We ran DFT-PBEsol on SnPtS4 in P2/m and found that its CBM effective mass is 0.46 mₑ.
When Hf_Nb (next to 3 C) in monoclinic Nb4CN in P21/m (6.25% Hf) is calculated with DFT-PBEsol, the mean density of states in a window of roughly ±0.4 eV centred on E_F is 0.447 states/eV per atom.
When the (100) surface of Sn3Se2Te in Immm (8.7 Å film) is calculated with DFT-PBEsol (remark: doubtful: it includes the strain energy of another functional's geometry), the surface energy σ is 0.37 J/m2.
When Cl_Br in cubic dipotassium hexabromoosmate (K2OsBr6) in Fm-3m (1 in 24) is calculated with DFT-PBE, the mean density of states in a window of roughly ±0.4 eV centred on E_F is 0.441 states/eV per atom, the spin polarization around the Fermi energy is -68.12 %, the cell spin magnetic moment is 8 Bohr magnetons and the highest spin magnetic moment among all atomic sites is 1.320 Bohr magnetons.
We ran DFT-r2SCAN on the (111) surface of elemental rhodium (Rh) (4.4 Å film) and found that its mean density of states in a window of roughly ±0.2 eV centred on E_F is 1.709 states/eV per atom.
When Al2Ga4P3As3 in P1 is calculated with PET-MAD-S 1.6 (machine-learned potential), the volume per atom is 21.6 Å3/atom.
When BiSbSTe2 in R3m is calculated with HSE03, the calculated energy gap is 0.62 eV.
We ran PET-OMat-S (machine-learned potential) on tetragonal titanium monoaluminide (TiAl) in P4/nmm and found that its volume per atom is 16.6 Å3/atom.
When Zn substituting for Ga in a sheet of GaAlTe2 (under -0.8% of biaxial strain in its plane, 1 in 9) is calculated with DFT-PBEsol (remark: doubtful: the moment doesn't fit the electron count, so bands are partly filled on this k-mesh), the calculated maximum gap around the Fermi energy is 1.462 eV and the calculated HOMO-LUMO gap is 0.000 eV.
When Si_Ge^{0} (next to 1 Ge, 4 Si and 5 W) in orthorhombic WGeSi in Fmm2 (27-atom cell, from the pure elements) is calculated with DFT-PBE, the energy of formation is -0.61 eV.
When orthorhombic chromium(III) tantalate (CrTaO4) in Pmn21 is calculated with WC, the highest spin magnetic moment among all atomic sites is 2.814 Bohr magnetons.
When the (110) surface of B2 HfRu in Pm-3m (9.1 Å film) is calculated with revPBE (remark: doubtful: it includes the strain energy of another functional's geometry), the surface energy σ is 2.13 J/m2.